Calculated properties

Task: estimate the r2SCAN result for BaNi2Ga9 (P6/mmm).
Answer: interband imaginary permittivity ε″ at 0.5 eV 78, interband imaginary permittivity ε″ at 0.75 eV 52, interband imaginary permittivity ε″ at 1 eV 44, interband imaginary permittivity ε″ at 1.25 eV 52, interband imaginary permittivity ε″ at 1.5 eV 57 and interband imaginary permittivity ε″ at 2 eV 32

Task: estimate the r2SCAN result for Ni7Ir (Fm-3m).
Answer: interband imaginary permittivity ε″ at 3 eV 11 and interband imaginary permittivity ε″ at 5 eV 4.4

Task: estimate the r2SCAN result for Y2AgSi3 (#69).
Answer: interband imaginary permittivity ε″ at 0.5 eV 64, interband imaginary permittivity ε″ at 0.75 eV 22, interband imaginary permittivity ε″ at 1 eV 16, interband imaginary permittivity ε″ at 1.25 eV 21, interband imaginary permittivity ε″ at 1.5 eV 20 and interband imaginary permittivity ε″ at 2 eV 21

Q: What does r2SCAN give for LaAu2InSn (#129)?
A: The interband imaginary permittivity ε″ at 3 eV is 13 and the interband imaginary permittivity ε″ at 5 eV is 6.4.

Task: estimate the r2SCAN result for CaPd2AsP (I4mm).
Answer: interband imaginary permittivity ε″ at 3 eV 10 and interband imaginary permittivity ε″ at 5 eV 6.5

Q: What does r2SCAN give for TaRhPdPt (#119)?
A: The interband imaginary permittivity ε″ at 0.5 eV is 47, the interband imaginary permittivity ε″ at 0.75 eV is 37, the interband imaginary permittivity ε″ at 1 eV is 31, the interband imaginary permittivity ε″ at 1.25 eV is 28, the interband imaginary permittivity ε″ at 1.5 eV is 22 and the interband imaginary permittivity ε″ at 2 eV is 20.

Q: What does r2SCAN give for Sr2RuCuN (#123)?
A: The interband imaginary permittivity ε″ at 3 eV is 6.1 and the interband imaginary permittivity ε″ at 5 eV is 4.2.

Task: estimate the r2SCAN result for MgRhCuAu (Pmmm).
Answer: interband imaginary permittivity ε″ at 0.5 eV 40, interband imaginary permittivity ε″ at 0.75 eV 35, interband imaginary permittivity ε″ at 1 eV 26, interband imaginary permittivity ε″ at 1.25 eV 21, interband imaginary permittivity ε″ at 1.5 eV 21 and interband imaginary permittivity ε″ at 2 eV 17

Q: What does r2SCAN give for Y2FeGaC (#123)?
A: The interband imaginary permittivity ε″ at 0.5 eV is 56, the interband imaginary permittivity ε″ at 0.75 eV is 30, the interband imaginary permittivity ε″ at 1 eV is 27, the interband imaginary permittivity ε″ at 1.25 eV is 16, the interband imaginary permittivity ε″ at 1.5 eV is 13 and the interband imaginary permittivity ε″ at 2 eV is 19.

Q: What does r2SCAN give for Pd4AgAu3 (P2/m)?
A: The interband imaginary permittivity ε″ at 3 eV is 10 and the interband imaginary permittivity ε″ at 5 eV is 4.9.

Task: estimate the r2SCAN result for Y3Zn3Al8 (#71).
Answer: interband imaginary permittivity ε″ at 3 eV 23 and interband imaginary permittivity ε″ at 5 eV 6.2

Task: estimate the r2SCAN result for CaAg4ZnGa2 (#166).
Answer: interband imaginary permittivity ε″ at 0.5 eV 77, interband imaginary permittivity ε″ at 0.75 eV 45, interband imaginary permittivity ε″ at 1 eV 29, interband imaginary permittivity ε″ at 1.25 eV 22, interband imaginary permittivity ε″ at 1.5 eV 27 and interband imaginary permittivity ε″ at 2 eV 14

Task: estimate the r2SCAN result for Sc4Mg3Pt (P4/mmm).
Answer: interband imaginary permittivity ε″ at 3 eV 7.4 and interband imaginary permittivity ε″ at 5 eV 9.2

Q: What does r2SCAN give for La2MgNi3Ge4 (#115)?
A: The interband imaginary permittivity ε″ at 0.5 eV is 43, the interband imaginary permittivity ε″ at 0.75 eV is 30, the interband imaginary permittivity ε″ at 1 eV is 23, the interband imaginary permittivity ε″ at 1.25 eV is 18, the interband imaginary permittivity ε″ at 1.5 eV is 15 and the interband imaginary permittivity ε″ at 2 eV is 13.

Q: What does r2SCAN+rVV10 give for La5PdSe4 (I4/mmm)?
A: The interband imaginary permittivity ε″ at 3 eV is 4.1 and the interband imaginary permittivity ε″ at 5 eV is 7.4.

Q: What does r2SCAN give for Nb5PdPt4 (#123)?
A: The interband imaginary permittivity ε″ at 0.5 eV is 40, the interband imaginary permittivity ε″ at 0.75 eV is 31, the interband imaginary permittivity ε″ at 1 eV is 31, the interband imaginary permittivity ε″ at 1.25 eV is 37, the interband imaginary permittivity ε″ at 1.5 eV is 41 and the interband imaginary permittivity ε″ at 2 eV is 31.

Task: estimate the r2SCAN result for TiNb5Sb2 (#115).
Answer: interband imaginary permittivity ε″ at 0.5 eV 78, interband imaginary permittivity ε″ at 0.75 eV 52, interband imaginary permittivity ε″ at 1 eV 40, interband imaginary permittivity ε″ at 1.25 eV 38, interband imaginary permittivity ε″ at 1.5 eV 37 and interband imaginary permittivity ε″ at 2 eV 27

Q: What does r2SCAN give for Ti2Pd5Pt5 (#12)?
A: The interband imaginary permittivity ε″ at 3 eV is 21 and the interband imaginary permittivity ε″ at 5 eV is 5.6.

Q: What does r2SCAN give for Y3Ga3Si2 (#63)?
A: The interband imaginary permittivity ε″ at 0.5 eV is 56, the interband imaginary permittivity ε″ at 0.75 eV is 41, the interband imaginary permittivity ε″ at 1 eV is 27, the interband imaginary permittivity ε″ at 1.25 eV is 21, the interband imaginary permittivity ε″ at 1.5 eV is 20 and the interband imaginary permittivity ε″ at 2 eV is 20.

Task: estimate the r2SCAN result for ZrTiRu (#129).
Answer: interband imaginary permittivity ε″ at 3 eV 21 and interband imaginary permittivity ε″ at 5 eV 12

Task: estimate the r2SCAN+rVV10 result for Ag2Au3S3 (#5).
Answer: interband imaginary permittivity ε″ at 3 eV 7.0 and interband imaginary permittivity ε″ at 5 eV 7.4

Q: What does r2SCAN give for Ti4CAs2N (#164)?
A: The interband imaginary permittivity ε″ at 3 eV is 16 and the interband imaginary permittivity ε″ at 5 eV is 9.9.

Q: What does r2SCAN+rVV10 give for La4O (Pm-3m)?
A: The interband imaginary permittivity ε″ at 3 eV is 6.0 and the interband imaginary permittivity ε″ at 5 eV is 2.9.

Task: estimate the r2SCAN result for Pd2Si (#166).
Answer: interband imaginary permittivity ε″ at 0.5 eV 21, interband imaginary permittivity ε″ at 0.75 eV 24, interband imaginary permittivity ε″ at 1 eV 29, interband imaginary permittivity ε″ at 1.25 eV 20, interband imaginary permittivity ε″ at 1.5 eV 14 and interband imaginary permittivity ε″ at 2 eV 14